Computed values

At the DFT (PBE) level, Ga3SbS4 in I4/mmm (-4.5% biaxial strain in the (001) plane, other dimensions held) (remark: doubtful) shows an average DOS within approximately ±0.2 eV of the Fermi level of 0.424 states/eV per atom.

According to DFT (PBEsol), Ir2 Ru1 W1 in No. 25 (+2% strain applied along the [001] axis) has an average DOS within approximately ±0.2 eV of the Fermi level of 0.568 states/eV per atom, a ⟨vF⟩ of 5.115 10⁵ m/s, a strain energy of 8.866 meV atom⁻¹ and a σ (uniaxial, tension positive) of 10.36 GPa.

According to DFT (PBEsol), rock-salt HfN in Fm-3m (at 8 GPa) has an average DOS within approximately ±0.2 eV of the Fermi level of 0.291 states/eV per atom and a ⟨vF⟩ of 11.27 10⁵ m/s.

According to DFT (PBEsol), Gd1 Te2 Y1 in No. 187 (-1.2% equibiaxial strain in (11-20)) (remark: doubtful) has an average DOS within approximately ±0.2 eV of the Fermi level of 0.992 states/eV per atom and a spin polarization P close to the Fermi level of -29.52 %.

At the r2SCAN meta-GGA level, Cu1 I6 K2 Pb1 in No. 225 (remark: doubtful) shows an average DOS within approximately ±0.2 eV of the Fermi level of 0.288 states/eV per atom.

At the r2SCAN meta-GGA level, a 2D form of Mo1 Se4 Sn1 (in-plane uniaxial ε = +2.4%, ⊥ shortest lattice translation) shows an average DOS within approximately ±0.2 eV of the Fermi level of 0.306 states/eV per atom and a uniaxial membrane stress (negative in compression) of 1.465 N/m.

At the DFT (PBE) level, Ge2 Pb3 Si1 in No. 156 shows an average DOS within approximately ±0.2 eV of the Fermi level of 0.156 states/eV per atom.

At the DFT (PBE) level, PtNiAl3 in P3m1 shows an average DOS within approximately ±0.2 eV of the Fermi level of 0.209 states/eV per atom.

At the DFT (PBE) level, Co3 Ge1 Si3 V1 in No. 146 shows an average DOS within approximately ±0.2 eV of the Fermi level of 0.961 states/eV per atom.

According to PBE+D3(BJ), P4 Te3 in No. 166 (remark: doubtful) has an average DOS within approximately ±0.2 eV of the Fermi level of 0.179 states/eV per atom.

At the DFT (PBEsol) level, Co1 Mn1 Ni6 in No. 166 (P = 8 GPa) shows an average DOS within approximately ±0.2 eV of the Fermi level of 1.348 states/eV per atom, a spin polarization P close to the Fermi level of -26.53 % and a largest single-site spin moment (m_max) of 2.983 μB.

At the r2SCAN meta-GGA level, HfWC2 in R-3m (+1.2% biaxial strain in the (11-20) plane) shows an average DOS within approximately ±0.2 eV of the Fermi level of 0.265 states/eV per atom, a ⟨vF⟩ of 6.331 10⁵ m/s, a strain energy of 6.558 meV atom⁻¹ and a mean in-plane normal stress in the tension-positive convention of 7.765 GPa.

According to PW91, NaPt3Al in P6/mmm (remark: doubtful) has an average DOS within approximately ±0.2 eV of the Fermi level of 0.328 states/eV per atom.

According to DFT (PBEsol), Ge2 Ni3 Pd1 Si2 in No. 6 (+1.6% equibiaxial strain in (100)) has an average DOS within approximately ±0.2 eV of the Fermi level of 0.304 states/eV per atom and a mean in-plane normal stress in the tension-positive convention of 3.691 GPa.

At the DFT (PBE) level, Ce1 Cu1 O4 Sr1 in No. 107 (remark: doubtful) shows an average DOS within approximately ±0.2 eV of the Fermi level of 0.547 states/eV per atom.

According to r2SCAN meta-GGA, Se5 Ta1 V1 in No. 107 has an average DOS within approximately ±0.2 eV of the Fermi level of 0.448 states/eV per atom, a spin polarization P close to the Fermi level of 57.54 % and a largest single-site spin moment (m_max) of 1.077 μB.